Simulation summary

bare C54-TiSi2(001), tricarbonyl(trimethylenemethane)ruthenium adsorbed on a full inhibitor layer of butylphosphonic acid (bound by BuPO3H2 → PC4H10O3* + H*; 3.8 per nm²), less one molecule per cell,, 1.57 nm² cell by transition-state theory on r2SCAN+rVV10 (remark: not checked against measurements; the slab has a lower form; with estimated vibrations) -> Ea(molecular desorption, 250 °C) in the Arrhenius rate law 0.57 eV, log10 of the pre-exponential factor for molecular desorption in s⁻¹ at 250 °C 17.6, log10 of the rate coefficient for molecular desorption in s⁻¹ at 150 °C 10.7, log10 of the rate coefficient for molecular desorption in s⁻¹ at 250 °C 12.0, log10 of the rate coefficient for molecular desorption in s⁻¹ at 350 °C 12.9
Ru (0001), bare, tetrakis(dimethylamido)hafnium adsorbed on a full inhibitor layer of trimethoxy(propyl)silane (bound by Si(nPr)(OMe)3 → SiC6H15O3* + ½ H2; 1.9 per nm²), surface cell area 1.57 nm² by transition-state theory on r2SCAN+rVV10 (remark: not checked against measurements; with estimated vibrations) -> Ea(molecular desorption, 250 °C) in the Arrhenius rate law 0.67 eV, log10 of the pre-exponential factor for molecular desorption in s⁻¹ at 250 °C 19.1, log10 of the rate coefficient for molecular desorption in s⁻¹ at 150 °C 11.0, log10 of the rate coefficient for molecular desorption in s⁻¹ at 250 °C 12.6
a-Si3N4 with an areal density of 4.3 per nm² for NH2 and 4.3 per nm² for NH, bis(ethylcyclopentadienyl)ruthenium adsorbed on a full inhibitor layer of benzotriazole (bound by benzotriazole + NH2* → C6H4N3* + NH3; 3.4 per nm²), less one molecule per cell,, surface cell area 1.16 nm² by transition-state theory on optB88-vdW//r2SCAN+rVV10 (remark: not checked against measurements; one patch of a glass that a learned potential made; the slab has a lower form; with estimated vibrations) -> Ea(molecular desorption, 250 °C) in the Arrhenius rate law 1.26 eV, log10 of the rate coefficient for molecular desorption in s⁻¹ at 150 °C 3.2, log10 of the rate coefficient for molecular desorption in s⁻¹ at 250 °C 6.1, log10 of the rate coefficient for molecular desorption in s⁻¹ at 350 °C 8.0
a-SiO2 slab with 4.1 surface OH per nm², WCl5 adsorbed on a full inhibitor layer of bis(dimethylamino)dimethylsilane (bound by SiMe2(NMe2)2 + H* → SiC4H12N* + C2H7N; 2.1 per nm²), surface cell area 1.45 nm² by transition-state theory on r2SCAN+rVV10 (remark: not checked against measurements; one patch of a glass that a learned potential made; the slab has a lower form; with estimated vibrations) -> Ea(molecular desorption, 400 °C) in the Arrhenius rate law 0.99 eV, log10 of the pre-exponential factor for molecular desorption in s⁻¹ at 400 °C 17.1, log10 of the rate coefficient for molecular desorption in s⁻¹ at 250 °C 7.5, log10 of the rate coefficient for molecular desorption in s⁻¹ at 400 °C 9.7, log10 of the rate coefficient for molecular desorption in s⁻¹ at 550 °C 11.0
Cu (111), bare, tetraisopropoxohafnium adsorbed on a full inhibitor layer of acetylacetone (enol) (bound by Hacac → C5H7O2* + ½ H2; 2.7 per nm²), less one molecule per cell,, surface cell area 1.48 nm² by transition-state theory on optB88-vdW//r2SCAN+rVV10 (remark: not checked against measurements; with estimated vibrations) -> Ea(molecular desorption, 250 °C) in the Arrhenius rate law 1.20 eV, log10 of the rate coefficient for molecular desorption in s⁻¹ at 150 °C 6.7, log10 of the rate coefficient for molecular desorption in s⁻¹ at 250 °C 9.5, log10 of the rate coefficient for molecular desorption in s⁻¹ at 350 °C 11.3
a-TiO2 slab with 4.1 surface OH per nm², bis(ethylcyclopentadienyl)ruthenium adsorbed on a full inhibitor layer of pyridine (bound by pyridine + H* → C5H6N*; 1.4 per nm²), surface cell area 1.46 nm² by transition-state theory on rev-vdW-DF2//r2SCAN+rVV10 (remark: not checked against measurements; one patch of a glass that a learned potential made; the reference layer relaxed to a lower form; with estimated vibrations) -> Ea(molecular desorption, 250 °C) in the Arrhenius rate law 0.71 eV, log10 of the rate coefficient for molecular desorption in s⁻¹ at 150 °C 9.7, log10 of the rate coefficient for molecular desorption in s⁻¹ at 250 °C 11.4, log10 of the rate coefficient for molecular desorption in s⁻¹ at 350 °C 12.5
hydroxylated monoclinic HfO2(-111), with 2.3 terminal OH and 2.3 bridging OH per nm², (dimethylamino)trimethylsilane adsorbed, 1.31 nm² cell by transition-state theory on optB88-vdW//r2SCAN+rVV10 (remark: not checked against measurements) -> Ea(molecular desorption, 250 °C) in the Arrhenius rate law 1.07 eV, log10 of the rate coefficient for molecular desorption in s⁻¹ at 150 °C 7.1, log10 of the rate coefficient for molecular desorption in s⁻¹ at 250 °C 9.6, log10 of the rate coefficient for molecular desorption in s⁻¹ at 350 °C 11.2, log10 of the rate coefficient for molecular desorption in s⁻¹ at 450 °C 12.4
amorphous Al2O3 with 7.2 OH per nm², (cyclopentadienyl)indium adsorbed, 1.11 nm² cell by transition-state theory on rev-vdW-DF2//r2SCAN+rVV10 (remark: not checked against measurements; one patch of a glass that a learned potential made; the adsorbed molecule has a nearly broken bond; the slab has a lower form) -> Ea(molecular desorption, 250 °C) in the Arrhenius rate law 0.77 eV, log10 of the rate coefficient for molecular desorption in s⁻¹ at 150 °C 7.5, log10 of the rate coefficient for molecular desorption in s⁻¹ at 250 °C 9.3, log10 of the rate coefficient for molecular desorption in s⁻¹ at 350 °C 10.5, log10 of the rate coefficient for molecular desorption in s⁻¹ at 450 °C 11.3
W (110), bare, (diisopropylamino)silane adsorbed on a full inhibitor layer of (dimethylamino)trimethylsilane (bound by SiMe3(NMe2) → SiC5H14N* + ½ H2; 2.0 per nm²), less one molecule per cell,, surface cell area 1.48 nm² by transition-state theory on optB88-vdW//r2SCAN+rVV10 (remark: not checked against measurements; with estimated vibrations) -> Ea(molecular desorption, 250 °C) in the Arrhenius rate law 3.10 eV, log10 of the rate coefficient for molecular desorption in s⁻¹ at 150 °C -18.2, log10 of the rate coefficient for molecular desorption in s⁻¹ at 250 °C -11.1, log10 of the rate coefficient for molecular desorption in s⁻¹ at 350 °C -6.3
bare Ge(100), with buckled dimers (p(2×2)), PH3 adsorbed, 1.28 nm² cell by transition-state theory on optB88-vdW//r2SCAN+rVV10 (remark: not checked against measurements) -> Ea(molecular desorption, 250 °C) in the Arrhenius rate law 0.73 eV, log10 of the rate coefficient for molecular desorption in s⁻¹ at 150 °C 6.6, log10 of the rate coefficient for molecular desorption in s⁻¹ at 250 °C 8.3, log10 of the rate coefficient for molecular desorption in s⁻¹ at 350 °C 9.4, log10 of the rate coefficient for molecular desorption in s⁻¹ at 450 °C 10.2
a-Ta2O5 slab with 4.7 surface OH per nm², (2,4-dimethylpentadienyl)(ethylcyclopentadienyl)ruthenium adsorbed, surface cell area 1.27 nm² by transition-state theory on rev-vdW-DF2//r2SCAN+rVV10 (remark: not checked against measurements; one patch of a glass that a learned potential made; the slab has a lower form) -> Ea(molecular desorption, 250 °C) in the Arrhenius rate law 1.10 eV, log10 of the rate coefficient for molecular desorption in s⁻¹ at 150 °C 5.6, log10 of the rate coefficient for molecular desorption in s⁻¹ at 250 °C 8.2, log10 of the rate coefficient for molecular desorption in s⁻¹ at 350 °C 9.8, log10 of the rate coefficient for molecular desorption in s⁻¹ at 450 °C 11.0
native oxide of Co metal (wurtzite CoO(0001) model, 5.7 bridging OH groups per nm²), HfCl4 adsorbed on a full inhibitor layer of butanethiol (bound by BuSH + OH* → C4H9S* + H2O; 5.7 per nm²), less one molecule per cell,, surface cell area 1.40 nm² by transition-state theory on HSE06-D3(BJ)//r2SCAN+rVV10 (remark: not checked against measurements; with estimated vibrations) -> Ea(molecular desorption, 250 °C) in the Arrhenius rate law 1.06 eV, log10 of the rate coefficient for molecular desorption in s⁻¹ at 150 °C 4.1, log10 of the rate coefficient for molecular desorption in s⁻¹ at 250 °C 6.5, log10 of the rate coefficient for molecular desorption in s⁻¹ at 350 °C 8.2
clean (100) surface of TiN, chlorotrimethylsilane adsorbed, surface cell area 1.16 nm² by transition-state theory on rev-vdW-DF2//r2SCAN+rVV10 (remark: not checked against measurements; its electronic state is in doubt) -> Ea(molecular desorption, 250 °C) in the Arrhenius rate law 0.48 eV, log10 of the rate coefficient for molecular desorption in s⁻¹ at 150 °C 10.5, log10 of the rate coefficient for molecular desorption in s⁻¹ at 250 °C 11.6, log10 of the rate coefficient for molecular desorption in s⁻¹ at 350 °C 12.3, log10 of the rate coefficient for molecular desorption in s⁻¹ at 450 °C 12.8
Mo (110), bare, Mo(CO)6 adsorbed on a full inhibitor layer of CF3COOH (bound by CF3COOH → C2OF3* + O* + ½ H2; 3.9 per nm²), surface cell area 1.54 nm² by transition-state theory on r2SCAN+rVV10 (remark: not checked against measurements; with estimated vibrations) -> Ea(molecular desorption, 250 °C) in the Arrhenius rate law 0.53 eV, log10 of the pre-exponential factor for molecular desorption in s⁻¹ at 250 °C 16.4, log10 of the rate coefficient for molecular desorption in s⁻¹ at 150 °C 10.0, log10 of the rate coefficient for molecular desorption in s⁻¹ at 250 °C 11.3, log10 of the rate coefficient for molecular desorption in s⁻¹ at 350 °C 12.1
a-InGaZnO4 slab with 6.9 surface OH per nm², tetrakis(dimethylamido)hafnium adsorbed on a full inhibitor layer of aniline (bound by aniline + OH* → C6H6N* + H2O; 4.3 per nm²), less one molecule per cell,, surface cell area 1.16 nm² by transition-state theory on r2SCAN+rVV10 (remark: not checked against measurements; one patch of a glass that a learned potential made; the slab has a lower form; with estimated vibrations) -> Ea(molecular desorption, 250 °C) in the Arrhenius rate law 0.80 eV, log10 of the pre-exponential factor for molecular desorption in s⁻¹ at 250 °C 19.1, log10 of the rate coefficient for molecular desorption in s⁻¹ at 150 °C 9.5, log10 of the rate coefficient for molecular desorption in s⁻¹ at 250 °C 11.4, log10 of the rate coefficient for molecular desorption in s⁻¹ at 350 °C 12.6
Si(100)-(2×1) surface with one NH2 and one H per dimer and all NH2 groups aligned on one side of the row, butanethiol adsorbed, surface cell area 1.18 nm² by transition-state theory on ωB97M-V//r2SCAN+rVV10 (remark: not checked against measurements) -> Ea(molecular desorption, 250 °C) in the Arrhenius rate law 0.47 eV, log10 of the rate coefficient for molecular desorption in s⁻¹ at 150 °C 10.9, log10 of the rate coefficient for molecular desorption in s⁻¹ at 250 °C 12.0, log10 of the rate coefficient for molecular desorption in s⁻¹ at 350 °C 12.7
amorphous MoO3 surface bearing 4.1 OH groups per square nanometer, a model of the native oxide on Mo metal, butanal adsorbed, surface cell area 1.46 nm² by transition-state theory on r2SCAN+rVV10 (remark: not checked against measurements; one patch of a glass that a learned potential made) -> Ea(molecular desorption, 250 °C) in the Arrhenius rate law 0.94 eV, log10 of the pre-exponential factor for molecular desorption in s⁻¹ at 250 °C 17.5, log10 of the rate coefficient for molecular desorption in s⁻¹ at 150 °C 6.3, log10 of the rate coefficient for molecular desorption in s⁻¹ at 250 °C 8.5, log10 of the rate coefficient for molecular desorption in s⁻¹ at 350 °C 9.9, log10 of the rate coefficient for molecular desorption in s⁻¹ at 450 °C 10.9
bare CoSi2(111) slab with a Si-Co-Si top trilayer, MoO2Cl2 adsorbed, surface cell area 1.10 nm² by transition-state theory on optB88-vdW//r2SCAN+rVV10 (remark: not checked against measurements; the adsorbed molecule has a nearly broken bond) -> Ea(molecular desorption, 250 °C) in the Arrhenius rate law 2.58 eV, log10 of the rate coefficient for molecular desorption in s⁻¹ at 150 °C -11.9, log10 of the rate coefficient for molecular desorption in s⁻¹ at 250 °C -6.0, log10 of the rate coefficient for molecular desorption in s⁻¹ at 350 °C -2.0, log10 of the rate coefficient for molecular desorption in s⁻¹ at 450 °C 0.9